Calculated properties

Calculations on Ba2 Cl1 Mn1 O7 Si2 (space group P4bm) with HSE06 hybrid DFT yield a computed minimum direct band gap of 4.15 eV.

With r2SCAN meta-GGA, we obtain for SrCuSi3 (space group I4mm) a lightness (L*) of 80, a CIELAB a* of -3, a b* of -2 and a CIELAB chroma C* of 3.

Calculations on Cs2 Ni3 Se4 (space group Fmmm) with GW (G0W0@r²SCAN) yield a computed minimum direct band gap of 1.57 eV, a Z_VBM of 0.68, a quasi-particle pole strength at the conduction band bottom of 0.70, a computed fundamental gap including spin–orbit effects of 1.41 eV and a computed smallest direct gap including spin–orbit coupling (SOC) of 1.56 eV.

Calculations on Co2 O4 Tl1 (space group P2/m) with r²SCAN+U yield an energy above the convex hull of 163 meV per atom, a ρ of 7.09 g cm⁻³ and a spin-orbit-corrected formation energy per atom of -0.975 eV/atom.

With r²SCAN shifted to the HSE06 gap, we obtain for Be1 Cs2 O2 (space group C2/m) a photon energy hν at the 1 per micron onset of direct absorption of 4.26 eV, a computed absorption onset energy minus bandgap of 0.43 eV, a photon energy hν at the 10 per micron onset of direct absorption of 5.08 eV, a direct optical absorption coefficient α at λ = 589 nm of 0.00 per μm and a maximum theoretical PV efficiency for a 0.5-micrometer-thick absorber (direct absorption only) of 0.0 %.

With r2SCAN meta-GGA, we obtain for TiTa2Ge6 (space group C222) (remark: metallic, and in good metals electrons carry most of the heat) a K/μ of 1.31, a longitudinal sound velocity of 5.60 km/s, a transverse acoustic velocity of 3.45 km/s, a mean sound speed of 3.80 km/s, a Debye temperature θD of 450 K and a minimum lattice contribution to the thermal conductivity of 1.1 W/m·K.

With r²SCAN+rVV10, we obtain for Br4 K1 P1 (space group P21/c) a closest P–Br contact distance of 2.26 angstrom and a closest K–Br contact distance of 3.21 angstrom.

Calculations on Li2 Pu1 Sc1 Se4 (space group P2/m) with r2SCAN meta-GGA yield a mean atoms-in-molecules (AIM) basin volume for Li of 4.1 Å3, a mean atoms-in-molecules (AIM) basin volume for Sc of 11.1 Å3, a mean atoms-in-molecules (AIM) basin volume for Pu of 20.7 Å3 and a mean atoms-in-molecules (AIM) basin volume for Se of 35.1 Å3.